First-principles data

Compound; Symmetry; Method; Magnetic moment [μ_B/atom]
Mn₂IrGe; #119; r2SCAN; 0.0